HfCu2Al [P63/mmc]
functional: SevenNet-0 (machine-learned potential)
bulk modulus: 150 GPa

AgCuNi2O4 [P-6m2, no. 187]
functional: PET-OMat-S (machine-learned potential)
bulk modulus: 126 GPa

AlB5Sb5As [Pm, no. 6]
functional: PET-OMat-S (machine-learned potential)
bulk modulus: 88 GPa

Sr2SnS3 [C2/c, no. 15]
functional: DFT-PBEsol
bulk modulus: 51 GPa

Ba3SiSe3SO [Cm]
functional: MACE-MPA-0 (machine-learned potential)
bulk modulus: 32 GPa

BaCaBiBr [R-3m, no. 166]
functional: PET-MAD-S 1.6 (machine-learned potential)
bulk modulus: 27 GPa

Nb3AuN [Pm-3m, no. 221]
functional: DFT-PBEsol
bulk modulus: 238 GPa

Ca3AlN3 [P4/mmm]
functional: DFT-PBEsol
bulk modulus: 79 GPa

Ti4S5Te3 [P3m1, no. 156]
functional: rVV10
bulk modulus: 36 GPa

Sc2TeSe [R-3m, no. 166]
functional: DFT-PBEsol
bulk modulus: 79 GPa

Sr2AgAuNi2Si4 [C222, no. 21]
functional: SevenNet-l3i5 (machine-learned potential)
bulk modulus: 84 GPa

SrPtO3 [Cmcm, no. 63]
functional: DFT-PBEsol
bulk modulus: 161 GPa